With PBE0-D3(BJ)//ωB97X-D3(BJ), we obtain for the gas-phase dissociative electron attachment e⁻ + RuCpCl(CO) → RuCpCl⁻ + CO (remark: not checked against measurements; a ground state's spin is unsure) a 0 K thermochemical limit for the reaction of 0.86 eV.